Computed values

## dimerized Ge(100) (2×1) with a monolayer of H, one on each dimer atom, surface Ge atom (bonded to 3 Ge, and to F of the adsorbate; 0.1 Å below the adsorbate-free surface's top heavy atom) beside reacted F2 (split into HF (with H from the slab, with no bond to the surface) and F (on Ge)), adsorption density 0.78 nm⁻²
PBEsol ΔSCF on r²SCAN+rVV10 geometries results
remark: a 3p hole stands in for the 3d one; other products may be lower
core-level Ge 3d5/2 binding energy (from the vacuum level of the adsorbate-free surface, calibrated to one measured line): 34.43 eV
core-level Ge 3d5/2 binding-energy shift (relative to the substrate's own line): 0.72 eV